DFT results

At the DFT (LDA) level, monoclinic (P21/c) Hf0.5Zr0.5O2 with Gd on 6.25% of the cation sites and compensating vacancies on 1.56% of the O sites (clamped to the polar phase's (111) plane at +3% biaxial strain, in its own lowest orientation, one quasi-random Hf15Zr15Gd2O63 cell) (remark: not checked against measurements) shows a mean static permittivity (at fixed strain) of 19.4, a static permittivity normal to the film (at fixed strain, with its long axis at about 55° to the film's normal, its twofold axis at about 55° to the film's normal and the normal within its obtuse angle) of 19.4, a mean optical permittivity of 5.19, a lowest principal static permittivity (at fixed strain) of 16.2, a middle principal static permittivity (at fixed strain) of 20.5 and a highest principal static permittivity (at fixed strain) of 21.5.
According to DFT-HSE06, the complex formed by the H interstitial and the H interstitial in monoclinic ZrO2 (#14) (charge +1, spin 1/2, about C1 symmetry, nucleus: O with 4 Zr at 2.15 to 2.27 Å, 3.87 Å from the atom with the most spin) (remark: this charge is never the stable one) has an isotropic ¹⁷O hyperfine coupling a of -0.78 MHz, an axial ¹⁷O hyperfine coupling b (A∥ = a + 2b) of -2.73 MHz, a quadrupole coupling eQVzz/h of ¹⁷O of -0.63 MHz, a field-gradient asymmetry η of 0.42, a net spin on the atom (in its Voronoi cell) of 0.029 electrons and a net p spin on the atom (in its PAW sphere) of 0.009 electrons.
At the ωB97M-V//r2SCAN+rVV10 level, a neutral C atom on Si's site in bromine-covered silicon (001) 2×1 surface (2.36 nm² supercell) (remark: r2SCAN+rVV10 missed its lab check) shows a segregation energy from the ninth atomic layer to the top atomic layer (negative if favourable) of 0.69 eV, a segregation energy from the ninth atomic layer to the second atomic layer (negative if favourable) of -0.48 eV, a segregation energy from the ninth atomic layer to the third atomic layer (between the dimer rows) (negative if favourable) of 0.48 eV, a segregation energy from the ninth atomic layer to the third atomic layer (under a dimer row) (negative if favourable) of -0.46 eV, a segregation energy from the ninth atomic layer to the fourth atomic layer (between the dimer rows) (negative if favourable) of 0.31 eV and a segregation energy from the ninth atomic layer to the fourth atomic layer (under a dimer row) (negative if favourable) of -0.43 eV.
According to LAK + Boltzmann transport, Cl/Rh(100) (fcc) with one Cl adatom per cell (surface unit cell of area 116 Å²) (remark: the same calculation in r2SCAN missed its lab check) has a diffuseness 1 - p of electron scattering (share of drift momentum lost, 0 if specular) of 0.576, an added resistivity times thickness per surface of a thick film of 3.80 μΩ cm nm, a diffuse-scattering cross-section per defect of 15.7 Å² and a rise in resistivity times thickness over the clean surface's, scaled to one defect per nm² of 1.04 μΩ cm nm.
At the DFT-PBEsol level, vacancies created by randomly removing Ni atoms in Ni2Al3 (#164) (6.0 defects per 100 lattice sites, i.e. 15% of the Ni sublattice) shows a shortest distance from Ni to the nearest Ni of 2.64 Å, a shortest distance from Ni to the nearest Al of 2.36 Å and a shortest distance from Al to the nearest Al of 2.64 Å.
According to DFT-r2SCAN, NiAl (CsCl prototype), Σ5 (310)[001] symmetric tilt GB, Mg on Ni site (one segregated atom for every 0.78 nm² of boundary) (remark: not checked against measurements; the host has moments that may be an artifact) has a Rice-Wang change in the work of separation per solute atom (negative if embrittling) (solute left where the cleavage finds it) of -1.55 eV, a change in the work of separation per area (solute left where the cleavage finds it) of -0.32 J/m² and a free-surface segregation energy from a substitutional site in bulk NiAl (negative if bound) (solute left where the cleavage finds it) of -2.68 eV.
At the ωB97M-V/SMD//B3LYP-D4 level, the transition state in the aqueous oxidation of the Si-H bond of Si(SiH3)2F-H (a cluster model of silicon) by H2O2 with HF (3 further explicit waters, etchant at 1 mol/L, its parts already together, one-step oxidation; at this point: Si-O forms, H-O forms, Si-H breaks, O-O breaks and 4 H transfers) shows a Si-H Wiberg bond order (bond to the leaving group) of 0.65, an intrinsic atomic orbital charge on the central Si of 0.87 e, an intrinsic atomic orbital charge on the leaving H of -0.09 e and a Si-O Wiberg bond order (forming bond) of 0.51.
At the binary-encounter-Bethe (BEB) theory on Hartree-Fock orbitals with an ωB97M-V threshold level, gaseous ZrCpH3 (name: (cyclopentadienyl)trihydridozirconium) (remark: not checked against measurements; Hartree-Fock's electronic state may differ from DFT's) shows a peak total electron-impact ionization cross section of 16.1 Å² and an electron energy at the peak of the ionization cross section of 70 eV.
According to RPBE//PBE0-D3(BJ), the gas-phase reaction N(CH3)3 → N(CH3)2 + CH3 has a reaction enthalpy at 298 K of 278.9 kJ/mol.
According to rev-vdW-DF2//r2SCAN+rVV10, tetrakis(dimethylamido)hafnium adsorbed on a full inhibitor layer of butanethiol (bound by BuSH → C4H9S* + ½ H2; 5.9 per nm²), less one molecule per cell, on Mo(110) (clean surface) (surface cell area 1.54 nm²) (remark: not checked against measurements) has a molecular adsorption energy (negative if bound) of -0.51 eV.
At the rev-vdW-DF2 level, the reaction SiCl3CH3* → SiCl2CH3* + Cl* on Ir(111) (remark: this method missed its lab check) shows an activation barrier from the adsorbed reactant of 0.46 eV and an energy of the transition state relative to the gas-phase reactant of -0.06 eV.
According to DFT-r2SCAN, an O atom (bonded to 2 Ga and 1 Zn; 2.94 Å from the defect) at an O vacancy holding two H (charge +2; as one H on metal and a hydroxyl; the missing O was bonded to 1 Ga and 3 Zn; nearest metals Ga at 1.8 Å, Zn at 2.1 Å, Zn at 2.3 Å, Zn at 2.8 Å and Zn at 3.3 Å) in amorphous In-Ga-Zn oxide (In:Ga:Zn = 1:3:6) (remark: not checked against measurements; a learned potential made the glass; the structure isn't a minimum in HSE06; without the cell's charged background, about 0.2 eV higher per unit of positive charge; with the core hole its sign may differ) has an initial-state O 1s binding-energy shift (relative to its element's mean in the defect-free film) of 0.06 eV and an initial-state O 1s binding-energy shift (relative to the same atom without the defect) of 0.03 eV.
At the ωB97M-V//r2SCAN+rVV10 level, the reaction O-SiMe2(NMe2)* + H2O + H2O → O-SiMe2(OH)* + HNMe2 + H2O (co-reactant's ligand exchange; following O-H* + SiMe2(NMe2)2 → O-SiMe2(NMe2)* + HNMe2; the grafted Si is bonded to one O of the surface) on α-cristobalite SiO2(101) surface with a single-silanol density of 4.9 nm⁻² (1.63 nm² supercell) (remark: not checked against measurements) shows a co-adsorption energy of both molecules before reaction (negative if bound) of -0.72 eV, a reaction energy (from the separated reactants to the separated products) of -0.27 eV, a reaction energy (from the separated reactants to the separated products, at the best site found) of -0.47 eV, a reaction energy (from the separated reactants to the adsorbed products, before desorption) of -1.18 eV and a desorption energy of both gaseous products of 0.91 eV.
At the transition-state theory on r2SCAN+rVV10 (no better than guessing on published processes) level, the initial uptake of MoCl5 after the inhibitor tris(dimethylamino)(methyl)silane (100 Pa; a full layer wherever it stays) on clean (110) surface of molybdenum in comparison with amorphous SiO2 bearing 4.1 OH per square nanometer (precursor gas at 10 Pa) (remark: this method missed its lab check on sticking probabilities; first steps on ideal surfaces, not a film's selectivity; one patch of a glass that a learned potential made; the slab has a lower form; this approach missed its lab check on selectivity; uptake on Mo(110) may be too high; uptake on SiO2 is rough) shows a log10 of the uptake rate on Mo(110) over that on SiO2 (250 °C) of 3.4 and a log10 of the uptake rate on Mo(110) over that on SiO2 (400 °C) of 3.6.
At the PBE0-D3(BJ)//ωB97X-D3(BJ) level, the gas-phase dissociative electron attachment e⁻ + GaMe2(Me-amd) → GaMe(Me-amd) + CH3⁻ (Me-amd: N,N'-dimethylacetamidinato) (remark: not checked against measurements) shows a thermochemical threshold energy at 0 K of 3.28 eV.
At the LAK ΔSCF on r2SCAN geometries level, an O atom (neighbours Zn at 1.97 Å (which has 4 O), In at 2.07 Å (5 O), Zn at 2.07 Å (4 O), In at 2.20 Å (5 O)) in amorphous InGaZnO4 generated with a cooling rate of 270 K/ps (quenched, defect-free, sample ID 5) (remark: not checked against measurements; a learned potential made the glass) shows a core-level O 1s binding-energy shift (relative to its element's mean in the defect-free film) of 0.52 eV.